crystal  space group  case  method  remark  result
Si(100)-(2×1), with one NH2 and one H on each dimer, and every NH2 on the same side of the row  -  In atom (in C2H6In; bonded to 2 C, and to 2 N of the surface) of the adsorbed product of the step N-H* + InMe3 → N-InMe2* + CH4, coverage 0.85 per nm²  r2SCAN on r2SCAN+rVV10 geometries  the product may have lower forms  Bader charge of In (ground state) 1.35 e; Bader charge of In (with the core hole, counting its charge) 1.72 e; adsorbate's gain of Bader electrons with the core hole (which overstates the charge transfer) 0.28
Pt(111) surface, no adsorbates or surface termination groups  -  reaction Et* + H* → C2H6 (ligand's removal by adsorbed hydrogen; following C2H6 → Et* + H*), 1.07 nm² surface cell  r2SCAN+rVV10  not checked against measurements; its electronic state is in doubt  activation barrier 0.86 eV; reverse barrier (from the adsorbed products) 0.56 eV
decomposition of adsorbed Al(CH3)F to adsorbed AlF and adsorbed CH3 on Al/Ru-terminated RuAl(110)  -  -  r2SCAN+rVV10//rev-vdW-DF2  the same calculation in rev-vdW-DF2 missed its lab check; no saddle, as the path falls straight to the products; the slab's lower magnetic state isn't used  energy of the proposed path's top above the adsorbed reactant 0.02 eV
amorphous In-Ga-Zn-O (In:Ga:Zn = 1:1:2)  -  Ga atom (neighbours O at 1.82, 1.83, 1.84 and 1.98 Å; nearest metal Ga at 2.78 Å; 1.79 Å from the defect) at an O vacancy (charge +2; the missing O was bonded to 1 In and 2 Ga; nearest metals Ga at 1.8 Å, In at 2.4 Å, Ga at 2.7 Å, Ga at 3.2 Å and In at 3.6 Å)  DFT (r2SCAN)  not checked against measurements; a learned potential made the glass; without the cell's charged background, about 0.2 eV higher per unit of positive charge; with the core hole its sign may differ  initial-state Ga 1s binding-energy shift (relative to its element's mean in the defect-free film) 0.61 eV; initial-state Ga 1s binding-energy shift (relative to the same atom without the defect) 0.61 eV
B at the Rh/SiO2 coincidence phase boundary, (111) plane of Rh against the O-terminated (0001) plane of α-quartz SiO2  -  one impurity atom per 0.81 nm², near-coincidence match of 13:4 surface cells, in-plane rotation 13.9°, misfit accommodated by straining SiO2 -1.5% and -1.5%  DFT (r2SCAN)  not checked against measurements; an idealized interface, with no sites tried inside the SiO2; a lower, rearranged form isn't counted; the host has moments that may be an artifact; the fracture surfaces are metastable; the bare oxygen-rich face may have a lower form  free-surface segregation energy from an interstitial site in bulk Rh (negative if bound) (solute on the Rh fracture surface) -1.54 eV
rutile TiO2  P42/mnm  Os on Ti's site, net spin 2 μB at charge 0 and 1 μB at charge -1  DFT (r2SCAN)  depends on the cell's size; from an extrapolated curve; such values missed their lab check  relaxation energy (charge -1, from the geometry of charge 0) 0.41 eV; Huang Rhys factor (charge -1, from the geometry of charge 0) 9.2
amorphous Ni55W45 with one Ni atom replaced by V  -  averaged over sites  RPBE on r2SCAN geometries  not checked against measurements; a learned potential made the glass; only 1 site gave a value; sites were chosen for an easy hop of the host's atom  barrier to hop into a neighbouring Ni vacancy 0.13 eV
ZrC  Fm-3m, no. 225  B_i center, p(B2H6) = p(H2) = 1 bar, assuming no compound formation  r2SCAN+rVV10 on rescaled r2SCAN geometries  not checked against measurements  log10 of the solubility in B atoms per host atom (100 °C) -26.9; log10 of the solubility in B atoms per host atom (400 °C) -12.4; log10 of the solubility in B atoms per host atom (800 °C) -5.6
SiI2N(CH3)2* → SiIN(CH3)2* + I* on Si-terminated HfSi(210) (b < c < a)  -  -  r2SCAN+rVV10//rev-vdW-DF2  not checked against measurements  reaction energy (each species adsorbed separately) -0.42 eV
a-InZnO (In:Zn = 1:2)  -  O atom (bonded to 3 In and 1 Zn at 2.00 to 2.20 Å), pristine structure from quench run 4  DFT (r2SCAN)  such values missed their lab check; a learned potential made the glass; the sign means little, as η is near 1  quadrupole coupling C_Q of ¹⁷O 2.05 MHz; field-gradient asymmetry η 0.95
surface reaction N2H4* → NH2NH* + H* over Ru(0001) at a chd coverage of 1.9 per nm²  -  1.59 nm² cell, chd: 1,3-cyclohexadiene  r2SCAN+rVV10//rev-vdW-DF2  the same calculation in rev-vdW-DF2 missed its lab check on clean surfaces' barriers  activation barrier from the adsorbed reactant 0.80 eV; reverse activation barrier from the separately adsorbed products 1.85 eV
hexagonal La2O3  -  Fe_La center, charge +1, spin 3, about Cs symmetry, nucleus: O with 1 Fe at 1.92 Å and 3 La at 2.37 Å, 1.92 Å from the atom with the most spin  r2SCAN on HSE06 geometries  -  quadrupole coupling eQVzz/h of ¹⁷O -2.17 MHz; net spin on the atom (in its Voronoi cell) 0.208 electrons
Mg on Ti's site in amorphous Ru50Ti50  -  mean over sites  PBEsol on r2SCAN geometries  the same calculation in r2SCAN missed its lab check; a learned potential made the glass; only 1 site gave a value; sites were chosen for an easy hop of the host's atom  activation energy of the vacancy hop relative to Ti's own (barrier difference less binding) -0.54 eV
alpha-Al2O3  R-3c, no. 167  Ni_i center, charge +3, spin 1/2, about Ci symmetry, nucleus: Al with 6 O at 1.82 to 2.06 Å, 3.72 Å from the atom with the most spin, mean of 2 alike  r2SCAN on HSE06 geometries  the isotropic part lacks core polarization  isotropic ²⁷Al hyperfine coupling a 3.32 MHz; axial ²⁷Al hyperfine coupling b (A∥ = a + 2b) 0.98 MHz
grain boundary diffusion of Nb along the Σ5 (310)[001] symmetric tilt grain boundary in fcc Rh  -  -  RPBE  the same calculation in r2SCAN missed its lab check  activation energy including any defect formation (along [1-30]) 1.61 eV
Ni3Si  Pm-3m, no. 221  Nb_Si center, element-rich limits at μ_i = μ_i(pure element) or where a vacancy formation energy reaches zero, other compounds neglected  DFT (r2SCAN)  not checked against measurements  solution energy (Ni-rich, Nb from bulk Nb) -0.66 eV; solution energy (Si-rich, Nb from bulk Nb) 1.08 eV